monoclinic MgCdMn2O4 (magnesium cadmium manganese oxide) (Pm) by MACE-MPA-0 (machine-learned potential) → shear modulus (Hill average) 25.02 GPa, Young's modulus (Hill average) 68.97 GPa, Poisson's ratio (Hill average) 0.378, longitudinal speed of sound in a polycrystal 5.327 km/s, transverse speed of sound in a polycrystal 2.358 km/s, elastic Debye temperature 326.2 K
orthorhombic Mo-Ta-W compound MoTaW2 (Cmm2) by PET-OMat-S (machine-learned potential) → shear modulus (Hill average) 104.0 GPa, Young's modulus (Hill average) 274.9 GPa, Poisson's ratio (Hill average) 0.322, longitudinal speed of sound in a polycrystal 4.940 km/s, transverse speed of sound in a polycrystal 2.534 km/s, elastic Debye temperature 331.8 K
half-Heusler YNiBi by revPBE → shear modulus (Hill average) 47.11 GPa, Young's modulus (Hill average) 117.1 GPa, elastic constant C11 155.3 GPa, elastic constant C12 36.21 GPa, elastic constant C44 40.25 GPa
rhombohedral Sn3SSe5 (R3) by PET-OMAD-S+D3(BJ) (machine-learned potential) → shear modulus (Hill average) 20.93 GPa, Young's modulus (Hill average) 54.55 GPa, elastic constant C11 111.5 GPa, elastic constant C12 40.43 GPa, elastic constant C13 34.06 GPa, elastic constant C33 39.83 GPa